DFT results

Q: What does DFT (r2SCAN) give for La2MnAgAs2O2 (P-4m2) (at 600 K)?
A: The phonon frequency at 50% of cumulative κ_lat (grain size 100 nm) is 76 cm^-1 and the phonon frequency at 90% of cumulative κ_lat (grain size 100 nm) is 376 cm^-1.

Task: estimate the r2SCAN+rVV10 result for tetragonal SnHgK2Se4 (I-42m) (at 300 K).
Answer: phonon frequency at 50% of cumulative κ_lat (grain size 100 nm) 40 cm^-1 and phonon frequency at 90% of cumulative κ_lat (grain size 100 nm) 105 cm^-1